{"formula": "Nb2SnB", "sg": "P63/mmc", "case": "(0001) surface", "xc": "GGA-PBEsol", "surface energy [J/m²]": 1.98}
{"formula": "As3Cs4GeK", "sg": "Pnma", "xc": "HSE", "calculated band gap [eV]": 1.20}
{"formula": "Ag5Al3Zn3", "sg": "P3m1", "xc": "r²SCAN", "calculated band gap [eV]": 0.00}
{"formula": "epsilon-Fe2O3", "xc": "r2SCAN+U with independent particles and r2SCAN+U's gap", "spread of the onset of absorption between polarisations [eV]": 0.04, "electronic permittivity by independent particles": 5.92, "absorption coefficient at 589 nm [per μm]": 0.00, "limiting solar efficiency of a film 30 nm thick [%]": 5.5, "experimental value": "Fe2O3 (α, R-3c): electronic permittivity = 7 (in the basal plane, 298 K, infrared-active phonon modes)"}
{"formula": "RbNaSnSbBr", "sg": "R3m", "xc": "HSE06+D3", "calculated least direct gap [eV]": 1.76, "density [g/cm³]": 4.44}
{"formula": "Fe4Ni3", "sg": "P-1", "xc": "r²SCAN", "density [g/cm³]": 8.39, "energy above competing phases [meV/atom]": 29, "cohesive energy [eV/atom]": 4.72, "states at Fermi level [per eV per atom]": 0.69}
{"formula": "Cs6O", "sg": "Fd-3m", "case": "wavelength: 633, thickness: 10", "xc": "r2SCAN, from the optical spectrum", "plasma energy of the free electrons [eV]": 1.47}
{"formula": "BeCo2O4", "sg": "Fd-3m", "xc": "HSEsol", "formation energy [eV per atom]": -1.85}
{"formula": "Al4SbAs3", "sg": "Pmn21", "xc": "r2SCAN+rVV10", "change of the mean refractive index with pressure [10⁻³ per GPa]": -7.56, "largest stress-optic coefficient [per TPa]": 14.94, "largest acousto-optic figure of merit for longitudinal sound [10⁻¹⁵ s³/kg]": 8.90, "largest Brillouin figure n⁷p²/ρv [10⁻⁹ m² s/kg]": 35.4}
{"formula": "half-Heusler CuMgSn", "case": "wavelength: 633, thickness: 10", "xc": "GGA-PBEsol", "contrast of the reflectance between polarisations at 633 nm [points]": 0, "redness a* less yellowness b*": 28}
{"formula": "BaBiHgNa", "sg": "F-43m", "case": "carriers: holes", "xc": "a thermal average over PBEsol's bands (fitted to HSE06's, with spin-orbit coupling)", "holes' conductivity mass on HSE06's bands [mₑ]": 0.210}
{"formula": "HgSnSr2", "sg": "Fm-3m", "case": "temperature: 600, bands: hse06, carriers: holes, doping: 19", "xc": "AMSET without the carriers' screening of phonons (r2SCAN's bands fitted to HSE06's, without spin-orbit coupling)", "rate at which polar phonons scatter holes in the pure crystal at 600 K [per ps]": 21.1, "Seebeck coefficient with 10¹⁹ holes per cm³ at 600 K by AMSET [μV/K]": 410}
{"formula": "B4Mn3W", "sg": "Amm2", "xc": "r²SCAN", "bulk modulus [GPa]": 226}
{"formula": "ramsdellite O2Ti", "xc": "HSE", "net magnetic moment [μB per atom]": 0.00}
{"formula": "O4TeZn", "sg": "P2/c", "xc": "derived from AMSET without the carriers' screening of phonons (r2SCAN's bands fitted to HSE06's, with spin-orbit coupling), and from the phonons' Boltzmann equation (r2SCAN)", "peak figure of merit with holes at 900 K for the lattice scaled from 300 K": 0.090}
{"formula": "Si2TeSe3", "sg": "C2", "xc": "r2SCAN+rVV10", "net magnetic moment [μB per atom]": 0.00}
{"formula": "Be2Ta", "sg": "Fd-3m", "xc": "GGA-PBEsol", "density [g/cm³]": 9.74, "energy above competing phases [meV/atom]": 30, "states at Fermi level [per eV per atom]": 0.56, "experimental value": "density = 9.577 g/cm³ (X-ray density)"}
{"formula": "alpha-GeTe", "sg": "R3m", "xc": "r2SCAN+rVV10", "lattice thermal conductivity along a at 300 K by the Boltzmann equation in r2SCAN [W/(m K)]": 4.61, "lattice thermal conductivity along b at 300 K by the Boltzmann equation in r2SCAN [W/(m K)]": 4.61, "lattice thermal conductivity along c at 300 K by the Boltzmann equation in r2SCAN [W/(m K)]": 2.77, "free path beyond which half of the heat is carried at 300 K by the Boltzmann equation in r2SCAN [nm]": 14.0, "mean lattice thermal conductivity with one isotope of each element at 300 K by the Boltzmann equation in r2SCAN [W/(m K)]": 4.10, "share of the heat-carrying phonons' scattering that is by four-phonon collisions at 300 K by the Boltzmann equation in r2SCAN [%]": 14.8, "experimental value": "thermal conductivity = 8 W/(m K) (rhombohedral, 300 K, total, p-type with high carrier concentration), thermal conductivity = 3 W/(m K) (1e+21 carriers per cm³, 300 K, lattice part, pristine, p-type)"}
{"formula": "B2BeO4", "sg": "R-3", "case": "temperature: 300, grain: 1000", "xc": "r²SCAN", "lattice thermal conductivity along c at 300 K by the Boltzmann equation in r2SCAN [W/(m K)]": 129.29}
{"formula": "Mn4NiO5", "sg": "R-3m", "xc": "r2SCAN+U", "density [g/cm³]": 5.64, "energy above competing phases [meV/atom]": 17}
{"formula": "AsNaO7P2", "sg": "P1", "xc": "r²SCAN", "density [g/cm³]": 3.26, "energy above competing phases [meV/atom]": 43, "cohesive energy [eV/atom]": 4.85}
{"formula": "LuNdO6Sc2", "sg": "Pmn21", "case": "(211)-oriented surface", "xc": "r²SCAN", "surface energy [J/m²]": 1.38}
{"formula": "Lu2MoO6", "sg": "C2/c", "xc": "r²SCAN", "net magnetic moment [μB per atom]": 0.00}
{"formula": "CaCsInS3", "sg": "Pnma", "xc": "vdW-DF3-opt2", "formation energy [eV per atom]": -1.42}
{"formula": "In2PTe", "sg": "P-3m1", "xc": "r2SCAN+rVV10", "formation energy [eV per atom]": -0.35}
{"formula": "BeAl2TiO6", "sg": "Pnma", "case": "temperature: 600", "xc": "r²SCAN", "share of the heat-carrying phonons' scattering that is by four-phonon collisions at 600 K by the Boltzmann equation in r2SCAN [%]": 5.0, "free path beyond which half of the heat is carried at 600 K by the Boltzmann equation in r2SCAN [nm]": 17.4}
{"formula": "Cs4CdIn2Si20", "sg": "P42/mmc", "xc": "HSE", "volume [Å³ per atom]": 22.8}
{"formula": "Rb4Au3Br", "sg": "Im-3m", "case": "gap: G0W0, wavelength: 589, thickness: 500", "xc": "G0W0 from r2SCAN (with r2SCAN's spin-orbit coupling added)", "calculated band gap with spin-orbit coupling [eV]": 2.78, "calculated excess of the least direct gap over the band gap with spin-orbit coupling [eV]": 0.00}
{"formula": "ordered Mg0.5Zn0.5S", "sg": "R3m", "xc": "r²SCAN", "density [g/cm³]": 3.03, "energy above competing phases [meV/atom]": 34, "cohesive energy [eV/atom]": 3.57}
{"formula": "Br3KMg", "sg": "Pnma", "xc": "HSE", "calculated band gap [eV]": 4.80}
{"formula": "Cs3Sc(BO3)2", "sg": "P21", "case": "temperature: 300", "xc": "r²SCAN", "lattice thermal conductivity along c at 300 K by the Boltzmann equation in r2SCAN [W/(m K)]": 0.38}
{"formula": "rutile-type F2V", "xc": "r²SCAN", "bulk modulus [GPa]": 109}